Formula, Space group, Case, Method, Remark, Result
(211) LiCu3TiS4 surface, P-43m, -, DFT (r2SCAN), -, surface energy 0.66 J/m²
delta-NiIn, Pm-3m, -, DFT (r2SCAN), -, root-mean-square Fermi velocity 8.18 10⁵ m/s; plasma frequency along a 7.02 eV; plasma frequency along b 7.02 eV; plasma frequency along c 7.02 eV
(001) Ti5C4O2 surface, C2/m, -, "BEEF-vdW, on RPBE's structures", -, adsorption energy of H by BEEF-vdW -0.33 eV
Mg3Zn12GeF32, C2, (110) surface, r²SCAN+rVV10, -, surface energy 0.65 J/m²
NbS2Cl2, C2/m, -, "the study of doping limits (r²SCAN+rVV10, against HSE06's band edges)", -, p-type doping limit above the valence-band top -1.04 eV; n-type doping limit below the conduction-band bottom 0.15 eV
CaPbLu7Al7O24, P1, -, PBE0, -, volume 10.4 Å³ per atom
Nb9B2N8, P-6m2, -, DFT (r2SCAN), -, energy of formation -1.22 eV per atom
HfTa2C3, Immm, -, DFT (r2SCAN), -, volume 11.5 Å³ per atom
BaDyAgSe3, Cmcm, -, DFT (r2SCAN), -, bulk modulus 48 GPa
CsIr2Si2, I4/mmm, -, r²SCAN+rVV10, -, net moment 0.00 μB per atom
Bi2ThO4Te, P4/mmm, elements: metals, hybrid DFT (HSE06), -, energy of the cheapest swap of two unlike atoms 1.59 eV
Y2NiSi3, Pmmn, -, DFT (r2SCAN), -, shear modulus 69 GPa; Young's modulus 171 GPa
YNp2, Cmmm, -, DFT (r2SCAN), -, energy of formation 0.17 eV per atom
(001) Ba9As2Se6 surface, Cmcm, -, DFT (r2SCAN), -, surface energy 0.37 J/m²
RbKSbOF5, Cm, -, r²SCAN+rVV10, -, energy of formation -2.68 eV per atom
(114) CaPt2Ga2 surface, I4/mmm, -, DFT (r2SCAN), -, work function 3.98 eV
V2W2O11, P-1, (10-1) surface, r²SCAN+rVV10, a learned potential puts a cut that couldn't be used 0.22 J/m² lower, semilocal electron affinity 6.79 eV; semilocal ionisation energy 8.18 eV
MgPdWO6, P312, -, DFT (r2SCAN), -, shear modulus 70 GPa; Young's modulus 178 GPa
As6O4Se5, Pmn2_1, -, hybrid DFT (HSE06), -, computed least direct gap 2.59 eV; computed band gap with spin-orbit coupling 2.47 eV
β-GaN, -, -, DFT (r2SCAN), -, binding energy of a hydrogen-like donor 26.2 meV; orbital radius of a hydrogen-like donor 27.6 Å; static permittivity that screens a point charge 9.9
NbFeAs4, Cm, -, DFT (r2SCAN), -, energy of formation -0.23 eV per atom
Eu3Sc4O9, R3, -, DFT (r2SCAN), -, bulk modulus 138 GPa
(10-13) YCuSb surface, P-6m2, -, DFT (r2SCAN), -, surface energy 1.18 J/m²
ZrTaGa4, C2/m, "(11-1) surface, sites: 2", "RPA, on RPBE's structures", -, adsorption energy of CO in the RPA -1.41 eV